Simulation summary

## cupric selenide (CuSe) in C2/m, no. 12
r²SCAN results
density of states within about 0.2 eV of the Fermi level: 0.339 states/eV per atom
mean Fermi velocity: 5.412 10⁵ m/s

## Nb4RuCo4Ni in P4/mmm
GGA-PBEsol results
remark: doubtful
density of states within about 0.2 eV of the Fermi level: 1.040 states/eV per atom
largest spin moment on one atom: 1.275 μB

## B4CrCuNb4 in P4/m, no. 83
r²SCAN results
density of states within about 0.2 eV of the Fermi level: 0.230 states/eV per atom
shear modulus (Hill average): 177.6 GPa
Young's modulus (Hill average): 433.5 GPa
elastic constant C11: 444.7 GPa
elastic constant C12: 153.5 GPa
elastic constant C13: 170.3 GPa

## Ba6MgLi in I4/mmm
vdW-DF-cx results
density of states within about 0.2 eV of the Fermi level: 1.474 states/eV per atom